First-principles data

rev-vdW-DF2 predicts that LuClBr2 (C2/m) has a bulk elastic modulus of 12 GPa. DFT (PBEsol) predicts that KScRu2O6 (Imm2) (remark: doubtful) has a bulk elastic modulus of 194 GPa.